DFT results

According to r²SCAN, η-Nb3Fe3N has a log moment slope with log volume of 0.97 and a hydrostatic bulk modulus of 216 GPa. At the r²SCAN level, PrCo2In [Pmma] (remark: 4f moments left out) shows a log moment slope with log volume of 0.60 and a hydrostatic bulk modulus of 80.8 GPa.